{"formula": "the gas-phase dissociative ionization e⁻ + GaMe2(OtBu) → GaMe2⁺ + OtBu + 2 e⁻", "xc": "B2GP-PLYP-D3(BJ)//ωB97X-D3(BJ)", "remark": "not checked against measurements", "thermochemical threshold energy at 0 K [eV]": 10.11}
{"formula": "gas-phase dissociative electron attachment e⁻ + SiMe3(NMe2) → SiMe2(NMe2) + CH3⁻", "xc": "B2GP-PLYP-D3(BJ)//ωB97X-D3(BJ)", "remark": "not checked against measurements", "thermochemical threshold energy at 0 K [eV]": 3.82}
{"formula": "F⁻ + ZrF3⁺ ion-pair channel of gas-phase ZrF4 under electron impact", "xc": "CCSD(T)//ωB97X-D3(BJ)", "remark": "not checked against measurements", "thermochemical threshold energy at 0 K [eV]": 11.34}
{"formula": "gas-phase dissociative electron attachment e⁻ + Mo(C4H6)(CO)2 → Mo(CO)2⁻ + 1,3-C4H6", "case": "ligand: butadiene", "xc": "B2GP-PLYP-D3(BJ)//ωB97X-D3(BJ)", "remark": "not checked against measurements", "thermochemical threshold energy at 0 K [eV]": 1.91}